At the DFT (PBEsol) level, interfacial diffusion of Ge along the Ti-terminated Rh(111)–TiN(111) coincidence boundary (16:13 lattice match, 13.9° rotation, strains of -0.4% and -0.4% in TiN) (remark: the same calculation in r2SCAN missed its lab check; an idealized interface; metastable, as the host can rebuild around the defect) shows a migration barrier of the pair of substitutional Ge and a vacancy on Rh sites (along [-101]) of 1.74 eV and a migration barrier of the pair of substitutional Ge and a vacancy on Rh sites (along [1-21]) of 1.74 eV.